formula & case & method & remark & activation barrier relative to the adsorbed reactants [eV] & E(TS) − E(separated reactants) [eV] & ΔE‡_rev [eV] \\
\hline
α-cristobalite SiO2 cut along the (101) plane and hydroxylated to 4.9 Q³ Si–OH groups per nm² & etch step (*O)SiF3 + CF2(g) → SiF3-CF2-*O (CF2 inserting into the Si-O back bond; once the site has reacted with 2 HF), cell area 1.63 nm² & RPBE//r²SCAN+rVV10 & r2SCAN+rVV10 missed its lab check on barriers & 1.03 & 1.01 & 1.38 \\